Simulation summary

At the ωB97M-V/SMD//B3LYP-D4 level, the process HF + Si(OH)3(OSiH3) → H2O + SiF(OH)2(OSiH3) in the aqueous phase (1 M undissociated species in pure water, implicit solvent only) (remark: checked against only a few measurements; the continuum hydrates HF too weakly) shows a Gibbs energy of reaction at 25 °C of -33.0 kJ/mol and an electronic energy of reaction of -41.0 kJ/mol.
According to DLPNO-CCSD(T)/CBS//B3LYP-D4 plus ωB97M-V/SMD solvation, the process CH3C(O)OOH + SiF(GeH3)3 → CH3COOH + SiF(GeH3)2(OGeH3) in the aqueous phase (1 M undissociated species in pure water, implicit solvent only) (remark: checked against only a few measurements) has a Gibbs energy of reaction at 25 °C of -455.2 kJ/mol.
According to ωB97M-V/C-PCM//B3LYP-D4, the solution-phase reaction Si(OH)2(NH2)2 + H3PO4 → NH3 + Si(OH)2(NH2)(OP(O)(OH)2) with water as the solvent (1 M undissociated species in pure water, implicit solvent only) (remark: checked against only a few measurements) has a Gibbs energy of reaction at 25 °C of -48.9 kJ/mol.
At the r2SCAN-D4/SMD//B3LYP-D4 level, the aqueous reaction Si(CH3)2(OSiH3)2 + H3PO4 → Si(CH3)2(OSiH3)(OP(O)(OH)2) + SiH3(OH) (undissociated molecules at 1 mol/L in pure water, no explicit solvent) (remark: checked against only a few measurements) shows a Gibbs energy of reaction at 25 °C of 7.0 kJ/mol.
According to LC-ωPBE-D3(BJ)/SMD//B3LYP-D4, the conversion of H2O2 + Si(OH)3(OSi(OH)3) to Si(OH)3(OOH) + Si(OH)4 in water (1 M undissociated species in pure water, implicit solvent only) (remark: checked against only a few measurements) has a Gibbs energy of reaction at 25 °C of 28.0 kJ/mol.
According to LC-ωPBE-D3(BJ)/SMD//B3LYP-D4, the process HF + SiH2(OH)(GeH3) → SiH2F(OH) + GeH4 in the aqueous phase (1 M undissociated species in pure water, implicit solvent only) (remark: checked against only a few measurements; the continuum hydrates HF too weakly) has a Gibbs energy of reaction at 25 °C of -126.2 kJ/mol.
According to ωB97M-V/C-PCM//B3LYP-D4, the conversion of HBr + Zr(OH)3(OZr(OH)3) to ZrBr(OH)3 + Zr(OH)4 in water (1 M undissociated species in pure water, implicit solvent only) (remark: checked against only a few measurements) has a Gibbs energy of reaction at 25 °C of -41.1 kJ/mol.
According to PBE0-D3(BJ)/SMD//B3LYP-D4, the aqueous reaction H2O + SiH2(OH)(AsH2) → SiH2(OH)2 + AsH3 (undissociated molecules at 1 mol/L in pure water, no explicit solvent) (remark: checked against only a few measurements) has a Gibbs energy of reaction at 25 °C of -67.6 kJ/mol.